Simulation summary

| Formula | Case | Method | Remark | Result |
|---|---|---|---|---|
| BaSe₃(100)/YVO₄(100) interface | - | r²SCAN+rVV10 | - | work of separation 0.30 J/m²; shortest nearest-neighbour distance across the interface 2.46 Å; interface dipole barrier 0.64 eV |
| junction between In₀.₄₃₇₅Al₀.₁₈₇₅Ga₀.₃₇₅As₀.₆₂₅P₀.₃₇₅ and AlAs, (001) orientation, at the in-plane lattice constant of GaAs | - | HSE06 + SOC | - | conduction-band offset (AlAs minus In₀.₄₃₇₅Al₀.₁₈₇₅Ga₀.₃₇₅As₀.₆₂₅P₀.₃₇₅) 0.099 eV; valence-band offset (In₀.₄₃₇₅Al₀.₁₈₇₅Ga₀.₃₇₅As₀.₆₂₅P₀.₃₇₅ minus AlAs) 0.396 eV; calculated energy gap of In₀.₄₃₇₅Al₀.₁₈₇₅Ga₀.₃₇₅As₀.₆₂₅P₀.₃₇₅ 1.477 eV; calculated energy gap of AlAs 1.971 eV |
| junction between GaSb and In₀.₈₇₅Ga₀.₁₂₅As₀.₈₁₂₅Sb₀.₁₈₇₅, (001) orientation, at the in-plane lattice constant of GaSb | - | HSE06 + SOC | - | conduction-band offset (In₀.₈₇₅Ga₀.₁₂₅As₀.₈₁₂₅Sb₀.₁₈₇₅ minus GaSb) -0.837 eV; valence-band offset (GaSb minus In₀.₈₇₅Ga₀.₁₂₅As₀.₈₁₂₅Sb₀.₁₈₇₅) 0.395 eV; calculated energy gap of GaSb 0.589 eV; calculated energy gap of In₀.₈₇₅Ga₀.₁₂₅As₀.₈₁₂₅Sb₀.₁₈₇₅ 0.147 eV |
| TiGe2 on ZnO(0001) | - | r2SCAN | - | interfacial energy γ -0.21 J/m² |
| interface between largely disordered Ni₃Hf and Al₂O₃ | - | r²SCAN with HSE06 band edges | a learned potential made the glass; doubtful | φ_Bp 4.309 eV |
| Sb(0001) on La2O3(0001) (A-type sesquioxide structure) | - | r²SCAN+rVV10 with HSE06 band edges | - | φ_Bn 3.13 eV |
| Mo(110) on a BaO-terminated BaZrO₃(001) substrate | - | r²SCAN+rVV10 | the interface didn't stay intact; this method failed a lab check: a work of adhesion's change between two substrates | work of separation 0.89 J/m²; adhesion energy W_ad (capped at twice the metal's surface energy) 0.89 J/m²; wetting angle 137 ° |
| interfacial Te occupying the P site at the Au(001)/InP(001) contact | 0.72×10¹⁴ atoms/cm² | r2SCAN | the reference site may not be converged; an idealized interface; this method failed its lab check on Si and Ge | interface segregation energy with respect to a bulk-like site in InP -0.67 eV |
| amorphous SiO2/largely crystalline HfO2 with an oxide layer of 75% Ca and 25% Zr | - | r2SCAN | a learned potential made the glass | ΔV_T -0.646 V; increase in total thickness (Δd) 2.155 Å; ΔE per cation vs. crystalline oxide -0.442 eV |
| P-4m2 AlInP2(112) [zincblende (110)] on Fd-3m Si(110), fit 2 | - | HSE06 | not checked against measurements | valence-band offset (AlInP₂ minus Si) -0.47 eV; conduction-band offset (AlInP₂ minus Si) 0.58 eV |
| Fm-3m Al(100) on Pm-3m Na3OCl(100) | - | r²SCAN+rVV10 | this method failed a lab check: work of separation | work of separation 1.29 J/m² |
| junction between β-Al₀.₂₅In₀.₅Ga₁.₂₅O₃ and β-Al₀.₂₅In₀.₂₅Ga₁.₅O₃, (010) orientation, at the in-plane lattice constant of β-Al₀.₂₅In₀.₅Ga₁.₂₅O₃ | - | a dielectric-dependent hybrid + SOC | this method failed a lab check: barrier for holes | valence-band offset (β-Al₀.₂₅In₀.₅Ga₁.₂₅O₃ minus β-Al₀.₂₅In₀.₂₅Ga₁.₅O₃) 0.077 eV |
| Pd(001) on ZrO2(001) (baddeleyite structure) | - | r²SCAN+rVV10 with HSE06 band edges | - | φ_Bn 1.83 eV |
| Bi(0001) on a VB(111) substrate | - | r²SCAN+rVV10 | - | work of separation 1.27 J/m²; adhesion energy W_ad (capped at twice the metal's surface energy) 0.62 J/m²; wetting angle 0 °; equilibrium interfacial distance d_0 2.11 Å |
| Sn(110)/SnS₂(0001) interface | - | r²SCAN+rVV10 | - | shortest nearest-neighbour distance across the interface 2.82 Å; interface dipole barrier -0.72 eV |
| YAlO₃(110)/Ru(0001) interface | - | r²SCAN+rVV10 | this method missed its lab check | ion-clamped dielectric constant of the film perpendicular to its plane 3.87 |